Q: What does ωB97M-V/SMD//B3LYP-D4 with no outer waters give for the aqueous conversion of [Cu(NO3)(H2O)5]⁺ (octahedral, doublet, ligand bound by 1 O) to [Cu(NO3)(H2O)3]⁺ (square pyramidal, doublet, ligand bound by 2 O) (balanced by liquid water; ligand, in any protonation state: nitrate) (remark: not checked against measurements)?
A: The standard Gibbs energy change at 25 °C is 10.9 kJ mol⁻¹.